Simulation summary

## Be2Si5H10 in P-1
r2SCAN with independent particles and HSE06's gap results
Abbe number: 11.2
spread of the onset of absorption between polarisations: 1.47 eV
electronic permittivity by independent particles: 3.58
limiting solar efficiency of a film 500 nm thick: 1.0 %
absorption coefficient at 589 nm: 0.00 per μm